Computed values

Q: What does SCAN give for a nanosheet of HfTiSe4?
A: The VBM depth below vacuum is 5.56 eV.

Q: What does r2SCAN+D3(BJ)-ATM give for a Si_{P} center in cubic In3P2O8 (I-43d, #220) (1 in 8) (remark: doubtful: the cell isn't fully relaxed)?
A: The substitution energy is 0.53 eV.

Task: estimate the DFT-PBEsol result for the tetragonal VNi2Zn (110) surface (P4/mmm, #123) (3.6 Å film).
Answer: work function 4.53 eV

Q: What does HSE06+D3(BJ) give for a nanosheet of trigonal GeSeTe (P3m1, #156) (2 layers) (remark: doubtful)?
A: The work function is 5.32 eV.

Task: estimate the DFT-PBEsol result for AuSnSb (Pbca).
Answer: formation enthalpy -0.16 eV/atom

Q: What does HISS+SOC give for VTe4 (P4/mcc)?
A: The calculated energy gap is 0.00 eV.

Task: estimate the DFT-PBEsol result for triclinic CaNbO4 (P-1, #2).
Answer: volume per atom 14.0 A^3/atom

Q: What does DFT-PBEsol give for a Zr_{Hf} center in tetragonal HfTa2N (P4/nmm, #129) (1 in 8)?
A: The substitution energy is -0.16 eV.

Q: What does DFT (r2SCAN) give for the tetragonal CeNi2Si2 (100) surface (I4/mmm, #139) (6.0 Å film)?
A: The net magnetization is 0.14 μB per atom.

Task: estimate the AM05 result for orthorhombic LaO2 (Immm, #71).
Answer: calculated largest spacing between adjacent energy levels near the Fermi level 2.913 eV and calculated highest occupied to lowest unoccupied eigenvalue gap 2.913 eV

Q: What does hybrid DFT (HSE06) give for the (11-20) surface of trigonal tristrontium dibismuthide (Sr3Bi2) (P-3m1, #164) (14.1 Å film)?
A: The specific surface energy is 0.51 J m-2.

Task: estimate the SG4 result for the hexagonal Pd6AlSn2 (10-10) surface (P-62m, #189) (18.2 Å film).
Answer: work function 4.50 eV

Task: estimate the MACE-MPA-0 (machine-learned potential) result for monoclinic Sc5SiSe2S3 (C2/m, #12).
Answer: volume per atom 20.7 A^3/atom

Task: estimate the hybrid DFT (HSE06) result for Na2MnH6 (Fm-3m).
Answer: largest atomic spin magnetic moment 2.342 μB

Task: estimate the DFT (r2SCAN) result for the (100) surface of CoTi2Ge2 (P4/mbm) (12.1 Å film).
Answer: nearest-neighbor distance averaged over all atoms 2.415 Å, film thickness t from the outermost nuclear positions 11.49 Å and shortest nearest-neighbor distance 2.277 Å

Task: estimate the DFT-PBEsol result for a H_{i}^0 center in cubic HfZrMoZn (F-43m, #216) (32-atom cell).
Answer: density of electronic states g(E) within roughly 0.4 eV on either side of the Fermi level 0.758 states/eV per atom

Q: What does DFT (LDA) give for the rhombohedral HgGaSbTe (11-20) surface (R3m, #160) (8.9 Å film)?
A: The VBM depth below vacuum is 5.05 eV.

Q: What does DFT (r2SCAN) give for the monoclinic Au5Zn2Al2 (001) surface (C2/m, #12) (15.5 Å film)?
A: The nearest-neighbor distance averaged over all atoms is 2.586 Å, the film thickness t from the outermost nuclear positions is 13.66 Å and the shortest nearest-neighbor distance is 2.510 Å.

Q: What does r2SCAN+rVV10 give for the (010) surface of orthorhombic tristrontium diarsenide (Sr3As2) (Immm, #71) (11.9 Å film)?
A: The electron affinity (EA) is 2.77 eV.

Q: What does hybrid DFT (HSE06) give for a Ga_{Sn} center in tetragonal CdSnS2 (P4/mmm, #123) (1 in 8) (remark: doubtful: it includes the strain energy of another functional's geometry)?
A: The substitution energy is -0.06 eV.

Task: estimate the r2SCAN+D4 result for the rhombohedral CsBiSTe (11-20) surface (R3m, #160) (13.0 Å film).
Answer: specific surface energy 0.28 J m-2

Task: estimate the BEEF-vdW result for the cubic MnCu2Ga (110) surface (Fm-3m, #225) (6.2 Å film).
Answer: density of electronic states g(E) within roughly 0.2 eV on either side of the Fermi level 0.439 states/eV per atom and largest atomic spin magnetic moment 3.796 μB

Q: What does mBEEF give for a Va_{P}^0 center (next to 2 Ga and 2 In) in monoclinic In3GaP2Sb2 (Pm, #6) (32-atom cell)?
A: The density of electronic states g(E) within roughly 0.4 eV on either side of the Fermi level is 0.192 states/eV per atom.

Task: estimate the hybrid DFT (HSE06) result for a neutral Bi-on-Te antisite in La2BiSbTe2 (P-4m2) (24-atom cell).
Answer: calculated highest occupied to lowest unoccupied eigenvalue gap 0.000 eV

Task: estimate the v2-sregTM result for a Cd_{Ag} center in tetragonal Zr2AgIn (P4/mmm, #123) (1 in 8).
Answer: density of electronic states g(E) within roughly 0.4 eV on either side of the Fermi level 0.820 states/eV per atom

Task: estimate the DD-RSH-CAM result for a Hg_{Zn} center in tetragonal MgCd2Zn2O5 (I-4m2, #119) (1 in 10).
Answer: calculated largest spacing between adjacent energy levels near the Fermi level 2.848 eV and calculated highest occupied to lowest unoccupied eigenvalue gap 2.848 eV

Task: estimate the AM05 result for rhombohedral NbW3Pt2Al6 (R3m, #160).
Answer: density of electronic states g(E) within roughly 0.4 eV on either side of the Fermi level 0.365 states/eV per atom

Task: estimate the DFT (r2SCAN) result for orthorhombic In4PAsSb2 (Amm2, #38).
Answer: cell length a 4.441 Å, b-axis lattice constant 8.883 Å, c lattice constant 12.59 Å, density 5.409 g/cm³, nearest-neighbor distance averaged over all atoms 2.672 Å and average distance between Sb and its 4 nearest neighbours 2.800 Å

Q: What does MACE-MPA-0 (machine-learned potential) give for orthorhombic HfNbN2 (Pbcm, #57)?
A: The min. optical phonon freq. at Γ (imag. as negative) is 118.7 cm⁻¹.

Task: estimate the AM05 result for a Va_{Te}^0 center (site 3 of 3) in trigonal HgZnSTe (P3m1, #156) (36-atom cell).
Answer: calculated largest spacing between adjacent energy levels near the Fermi level 0.880 eV and calculated highest occupied to lowest unoccupied eigenvalue gap 0.880 eV

Q: What does DFT-PBEsol give for tetragonal RhPt5 (P4/mmm, #123)?
A: The density of electronic states g(E) within roughly 0.4 eV on either side of the Fermi level is 1.509 states/eV per atom.

Task: estimate the DFT (r2SCAN) result for hexagonal BaPtZn (P6_3/mmc, #194).
Answer: cell length a 4.427 Å and c lattice constant 18.44 Å